| crystal | system | theory | remark | stable charge across the gap of β-Ga2O3 [e] |
|---|---|---|---|---|
| interstitial H near the interface of amorphous SiO2 on β-Ga2O3(-201) | 5.2 Å into the β-Ga2O3 from interface 1, bonded to 1 O at charge +1, bonded to 1 Ga at charge -1 | DFT-r2SCAN | one site in one model; shallow levels aren't counted; its depth differs with its charge | 1 |
| oxygen vacancy close to the interface between amorphous Al2O3 and (-201) β-Ga2O3 | depth in a-Al2O3 = 1.0 Å, relative to interface 2 | DFT-HSE06 | one site in one model; shallow levels aren't counted; a lower structure may be missing | 2 |